Simulation summary

Within ωB97X-D3(BJ), an intermediate species in the vapor-phase ligand exchange of Ta(CH₃)₃Cl₂ with BH₃ producing TaH(CH₃)₂Cl₂ and BH₂CH₃ (singlet, with both the old and the new bonds) is found to have a Ta-C distance (bond that the reaction breaks) of 2.38 Å, a Ta-C Mayer bond order (bond that the reaction breaks) of 0.38, a B-H distance (bond that the reaction breaks) of 1.28 Å, a B-H Mayer bond order (bond that the reaction breaks) of 0.49, a Ta-H distance (bond that the reaction forms) of 1.92 Å and a Ta-H Mayer bond order (bond that the reaction forms) of 0.43.
Within ωB97X-D3(BJ), gaseous TaEtCl3 (name: trichloro(ethyl)tantalum) is found to have a Ta-C distance (center to ligand) of 2.120 Å, a shortest Ta-Cl distance (center to ligand) of 2.286 Å, a longest Ta-Cl distance (center to ligand) of 2.291 Å, a smallest C-Ta-Cl angle of 99 degrees, a largest C-Ta-Cl angle of 115 degrees and a smallest Cl-Ta-Cl angle of 108 degrees.
Within PBE0-D3(BJ), gaseous Ta(CH3)3Cl2 is found to have a Ta-C distance (centre to ligand) of 2.135 Å, a Ta-Cl distance (centre to ligand) of 2.318 Å, an intrinsic atomic orbital charge on the central Ta of 1.48 e and a Bader charge on the central Ta of 2.44 e.
gaseous TaMe⁺ (quartet, cation of: methyltantalum) was studied in ωB97X-D3(BJ), where its Ta-C distance equals 2.055 Å.
gaseous TaMe4 (name: tetramethyltantalum) was studied in ωB97X-D3(BJ) (remark: a structure keeps a stray imaginary mode), where its Ta-C distance (center to ligand) equals 2.153 Å, its smallest C-Ta-C angle equals 105 degrees and its largest C-Ta-C angle equals 120 degrees.
Within ωB97X-D3(BJ), gaseous TaMe2 (name: dimethyltantalum) is found to have a Ta-C distance (center to ligand) of 2.102 Å and a C-Ta-C angle of 132 degrees.
gaseous TaMe3⁺ (doublet, cation of: trimethyltantalum) was studied in ωB97X-D3(BJ), where its Ta-C distance (center to ligand) equals 2.069 Å and its C-Ta-C angle equals 113 degrees.
Within ωB97X-D3(BJ), the pre-reaction complex of the gas-phase ligand exchange Ta(CH₃)₃Cl₂ + BH₃ → TaH(CH₃)₂Cl₂ + BH₂CH₃ (singlet) is found to have a Ta-C distance (bond that the reaction breaks) of 2.15 Å, a Ta-C Mayer bond order (bond that the reaction breaks) of 1.14, a B-H distance (bond that the reaction breaks) of 1.26 Å, a B-H Mayer bond order (bond that the reaction breaks) of 0.62, a Ta-H distance (bond that the reaction forms) of 1.99 Å and a Ta-H Mayer bond order (bond that the reaction forms) of 0.31.
Within ωB97X-D3(BJ), gaseous TaMe2⁺ (triplet, cation of: dimethyltantalum) is found to have a Ta-C distance (center to ligand) of 2.068 Å and a C-Ta-C angle of 113 degrees.
gaseous TaMe was studied in PBE0-D3(BJ), where its Ta-C distance (centre to ligand) equals 2.063 Å, its intrinsic atomic orbital charge on the central Ta equals 0.27 e and its Bader charge on the central Ta equals 0.45 e.
gaseous Ta(CF3)Cl4⁺ (doublet, cation of: tetrachloro(trifluoromethyl)tantalum) was studied in ωB97X-D3(BJ), where its Ta-C distance equals 2.935 Å, its Ta-Cl distance (center to ligand) equals 2.214 Å, its smallest C-Ta-Cl angle equals 76 degrees, its largest C-Ta-Cl angle equals 180 degrees, its smallest Cl-Ta-Cl angle equals 104 degrees and its largest Cl-Ta-Cl angle equals 114 degrees.